Computed values

[r²SCAN on r²SCAN+rVV10 geometries] clean cubic TaN(100) in a distorted geometry, N atom (bonded to 2 C and Hf, and to Ta of the surface; N-C 1.47 Å, N-Hf 2.29 Å, N-surface Ta 2.30 Å; one of 2 alike) of intact adsorbed Hf(NMe2)4, at a coverage of 0.65/nm² (remark: the thin slab distorts; the surface is metastable, as it has a lower form; the hole is probably overscreened in this small cell): Q_Bader of N (final state, incl. core-hole charge) = -1.21 e, adsorbate Bader electron gain in the core-hole state (overstates charge transfer) = 0.53
[r²SCAN on HSE06 geometries] wurtzite aluminum nitride (P63mc), Mg_Al–Mg_Al pair, charge +1, spin 3/2, about C1 symmetry, nucleus: Al with 4 N at 1.87 to 1.90 Å, 3.75 Å from the atom with the most spin (remark: the isotropic part lacks core polarization): isotropic hyperfine parameter a for ²⁷Al = -8.70 MHz, ²⁷Al dipolar hyperfine coupling b (A∥ = a_iso + 2b) = 0.33 MHz